DFT results

compound; space group; theory; bulk modulus [GPa]
VPd6In; P4/mmm, #123; DFT-PBEsol; 194